First-principles data

## β-TeO2 (Pbca), carriers: electrons
HSE06 with spin-orbit coupling where it matters, over all directions results
electron effective mass m*: 0.51 m0

## orthorhombic Na2GeSe3 (Cmc21, No. 36)
r2SCAN+rVV10, without spin-orbit coupling, over all directions results
electron effective mass m*: 0.75 m0

## orthorhombic BeSiN2 (Pca21, No. 29)
r2SCAN meta-GGA results
electron effective mass m*: 0.45 m0

## scheelite HfGeO4
r2SCAN+rVV10 results
electron effective mass m*: 0.89 m0

## monoclinic GaSnF7 (P21, No. 4)
r2SCAN+rVV10 results
electron effective mass m*: 0.46 m0

## rhombohedral CsPrTe2 (R-3m, No. 166)
r2SCAN+rVV10 results
electron effective mass m*: 0.48 m0

## antifluorite Li2Te (Fm-3m, No. 225)
r2SCAN, over all directions results
electron effective mass m*: 0.36 m0

## tetragonal LiGaS2 (I-42d, No. 122)
r2SCAN, without spin-orbit coupling, over all directions results
electron effective mass m*: 0.41 m0

## B1 MgO
r2SCAN+rVV10 results
electron effective mass m*: 0.38 m0

## BiAlO3 (Pmc21)
r2SCAN, without spin-orbit coupling, over all directions results
electron effective mass m*: 0.35 m0

## B1 CsF
r2SCAN+rVV10 results
electron effective mass m*: 0.59 m0

## LiZn2Be2AlS6 (Pna21)
r2SCAN, without spin-orbit coupling, over all directions results
electron effective mass m*: 0.57 m0